Computed values

| Crystal | Case | Method | Remark | Result |
|---|---|---|---|---|
| gaseous dimethylamine (HNMe2) | N atom (bonded to H and 2 C), isolated molecule | PBEsol ΔSCF on r2SCAN+rVV10 geometries | - | N 1s XPS binding energy on the vacuum scale with single-line experimental calibration 404.96 eV; N 1s binding energy shift relative to N bonded to 3 H in gas-phase NH3 -0.56 eV |
| clean Ir(111) surface | N atom (in CH3N; bonded to C, and to 3 Ir of the surface) of the adsorbed product of the step NMe2* → NMe* + CH3* (earlier: NMe2 is adsorbed alone), coverage 0.98 per nm² | RPBE ΔSCF on r2SCAN+rVV10 geometries | its lab check passed, but had no case like this; the product may have lower forms | nitrogen 1s electron binding energy below the Fermi level after calibration against a single experimental peak 398.28 eV |